According to rev-vdW-DF2, CCHCC adsorbed on Al/Ru-terminated RuAl(110) (remark: this method missed its lab check) has a formation energy relative to CH<sub>4</sub>(g) and H<sub>2</sub>(g) of 5.26 eV.
According to optB88-vdW//rev-vdW-DF2, cyclo[CCHCH<sub>2</sub>CHCHCHCHCH] on the Al/Cu-terminated θ-CuAl<sub>2</sub>(101) surface (remark: the same calculation in rev-vdW-DF2 missed its lab check) has a formation energy relative to CH<sub>4</sub>(g) and H<sub>2</sub>(g) of 8.81 eV.
According to RPBE//rev-vdW-DF2, the SiH<sub>2</sub>CH<sub>3</sub>/NiSi(111) adsorption system (Ni/Si-terminated, 8.6 CO/nm² preadsorbed) (1.16 nm² cell) (remark: the same calculation in rev-vdW-DF2 missed its lab check on clean surfaces; the surface itself rearranges; the layer rearranges into a higher form than its reference, and a lower one may exist) has a ΔE<sub>form</sub> with CH<sub>4</sub>, SiH<sub>4</sub> and H<sub>2</sub> gases as the energy reference of 1.05 eV and a coverage-induced change in adsorption energy from the clean surface (positive if weaker) of 1.20 eV.
At the DFT-r2SCAN level, interstitial H near the interfaces of Hf<sub>0.5</sub>Zr<sub>0.5</sub>O<sub>2</sub> on an interfacial SiO<sub>2</sub> layer on Si(001) (1.3 Å into the amorphous SiO2 from interface 1, the upper (001) face of Si against SiO2, bonded to 1 Si at charge +1, bonded to 1 Si at charge -1, Fermi level at the VBM of Si, against H2 molecules) (remark: one site in one model; its rebonding leaves an atom further out short of a bond; not checked against measurements) shows an E<sub>f</sub> (q = 0) of 1.05 eV.
At the HISS level, an O vacancy near the interface of monoclinic ZrO2(001) on amorphous SiO2 (6.2 Å into the amorphous SiO2 from interface 2, at a site bonded to 2 Si, Fermi level at the VBM of monoclinic ZrO2, against O2 molecules) (remark: one site in one model; includes a wider rearrangement of the stack; not checked against measurements) shows an E<sub>f</sub> (q = +1) of 3.11 eV.
According to DFT-HSE06, Si_Al point defect close to the interface of amorphous Al<sub>2</sub>O<sub>3</sub> on amorphous InGa<sub>3</sub>Zn<sub>2</sub>O<sub>8</sub> (0.3 Å into the amorphous Al2O3 from interface 2, at a site bonded to 4 O, Fermi level at the VBM of amorphous InGa3Zn2O8, against Si and fcc Al) (remark: one site in one model; a hybrid's energy for a metal is a doubtful reference; not checked against measurements) has an E<sub>f</sub> (q = +1) of -2.47 eV.
At the HSE06 (relaxed in HSE06) level, an interstitial O<sub>2</sub> molecule in a-InZnO with In:Zn = 1:1 (mean over sites beside voids, Fermi level at the conduction band minimum, against O2 gas) (remark: a learned potential made the glass; not checked against measurements, and a related check on crystals missed; without dispersion) shows an E<sub>f</sub> (q = 0) of 1.42 eV.
According to rev-vdW-DF2, CHC(O)CCHCO adsorbed on the Ir(100) surface (remark: this method missed its lab check) has a ΔE<sub>form</sub> with CH<sub>4</sub>, H<sub>2</sub>O and H<sub>2</sub> gases as the energy reference of 5.23 eV.
At the DFT-HSE06 level, interstitial hydrogen near the interfaces of SiO<sub>2</sub> with the two polar faces of 4H-SiC (model 3) (2.0 Å into the amorphous SiO2 from interface 2, the C face, (000-1), of 4H-SiC against SiO2, bonded to 1 C at charge +1, bonded to 1 C at charge -1, Fermi level at the VBM of 4H-SiC, against H2 molecules) (remark: one site in one model; includes a wider rearrangement of the stack; its rebonding leaves an atom further out short of a bond; the H stays a proton, with its electrons on the stack's own atoms; not checked against measurements) shows an E<sub>f</sub> (q = 0) of 0.96 eV.
According to DFT-HSE06, near-interfacial H_i defect in an a-La<sub>2</sub>O<sub>3</sub>/a-HfO<sub>2</sub> stack (6.3 Å into the amorphous La2O3 from interface 2, bonded to 1 O at charge +1, bonded to 4 La at charge -1, Fermi level at the VBM of amorphous La2O3, against H2 molecules) (remark: one site in one model; not checked against measurements) has an E<sub>f</sub> (q = +1) of -3.25 eV.
According to DFT-r2SCAN, H_i near the SiO<sub>2</sub>/Si(001) interface in model 2 (1.2 Å into the Si from interface 1, bonded to 2 Si at charge +1, bonded to 1 O at charge -1, Fermi level at the VBM of Si, against H2 molecules) (remark: one site in one model; the H stays a proton, with its electrons on the stack's own atoms; not checked against measurements) has an E<sub>f</sub> (q = -1) of 1.38 eV.
At the RPBE//rev-vdW-DF2 level, Al(C<sub>2</sub>H<sub>5</sub>)* on Al/Cu-terminated η2-CuAl(001), Miller indices in the b < c < a setting (remark: the same calculation in rev-vdW-DF2 missed its lab check) shows an E<sub>f</sub> [reference phases: Al(s), CH<sub>4</sub>(g), H<sub>2</sub>(g)] of 1.43 eV.